First-principles data

| Compound | Symmetry | Case | Functional | Remark | Result |
|---|---|---|---|---|---|
| monoclinic Zr₃TiMo₂N₆ | C2/m, monoclinic | - | r²SCAN+D3(BJ) | - | DOS near E_F (about ±0.4 eV) 0.388 states/eV per atom |
| Cu4In5Sn3 | I-42m | - | MACE-MPA-0 (machine-learned potential) | - | bulk modulus 57 GPa |
| Pd4Ag | Immm | - | DFT (PBEsol) | - | cell volume per atom 14.9 Å3/atom |
| hexagonal MgFe₆P₄ | P6̄m2, hexagonal | neutral Fe vacancy (4-fold site), 33-atom simulation cell | DFT (LDA) | doubtful: the average over energy may be far from the value at the Fermi level itself, and can even change the other way | DOS near E_F (about ±0.4 eV) 1.011 states/eV per atom |
| trigonal Mg₂ZnSb₂ | P3m1, trigonal | - | DFT (LDA) | - | computed occupied-unoccupied gap 0.000 eV |
| (100) orthorhombic VW₂GeSi₅ surface | Fmm2, orthorhombic | 4.5 Å thick | PBEsol+DMFT | - | highest long-lived on-site d-electron moment in the paramagnetic (PM) phase 0.254 μ_B; max. instantaneous d moment 1.842 μ_B; mass enhancement m*/m 1.082 |
| monoclinic Y₃Sc₂InN₆ | Cm, monoclinic | La-for-Y substitution (site 2 of 3), 1 of 6 replaced | DFT (r2SCAN) | - | lattice parameter along the a axis 17.37 Å; lattice constant b 3.374 Å; c lattice constant 5.889 Å; average distance from the dopant site to its 6 nearest neighbors 2.475 Å; atomic volume change ΔΩ/Ω_0 2.594 % |
| monoclinic Ti₅MnIr₆ | P2/m, monoclinic | Hf-for-Ti substitution (next to 8 Ir and 4 Ti), 1 of 10 replaced | DFT (PBEsol) | not the ground state | substitution energy E_sub 0.20 eV |
| TiNb3Co7Cu | R3m | Li substituting for Cu, 1 in 4 | DFT (r2SCAN) | - | DOS near E_F (about ±0.4 eV) 1.288 states/eV per atom |
| rhombohedral RhPd₃As₈ | R3̄, rhombohedral | Au-for-Pd substitution, 1 of 6 replaced | DFT (r2SCAN) | - | lattice parameter along the a axis 8.503 Å; c lattice constant 10.47 Å; average distance from the dopant site to its 6 nearest neighbors 2.586 Å; atomic volume change ΔΩ/Ω_0 0.854 % |
| LaFeIrSi2 | I-4m2 | (100) surface, 10.2 Å film | DFT (PBEsol) | - | surface energy γ 2.05 J m-2 |
| purple plague (AuAl₂) | Fm3̄m, cubic | Mg-for-Al substitution, 1 of 32 replaced | DFT (r2SCAN) | - | lattice parameter along the a axis 6.022 Å; average distance from the dopant site to its 4 nearest neighbors 2.672 Å; atomic volume change ΔΩ/Ω_0 0.570 % |
| GaAl4Sb5 | I-4m2 | - | PET-MAD-S 1.6 (machine-learned potential) | - | min. optical phonon freq. at Γ (imag. as negative) 47.13 cm⁻¹ |
| orthorhombic W₂Pt₃Pd | Pmm2, orthorhombic | - | PET-OMAD-S (machine-learned potential) | - | min. optical phonon freq. at Γ (imag. as negative) 74.57 cm⁻¹ |
| Hf3ZrO8 | Amm2 | neutral O vacancy (site 5 of 6), 24-atom cell | hybrid DFT (HSE06) | - | maximum host-atom displacement 0.075 Å |
| monoclinic Mg₆Se₄TeS | Cm, monoclinic | - | SCAN | doubtful: it includes the strain energy of another functional's geometry | formation energy per atom -1.39 eV atom⁻¹ |